DFT results

gamma-brass Zn8Ag5 was studied in r²SCAN, where its minimum silver–zinc bond distance d_min equals 2.63 Å.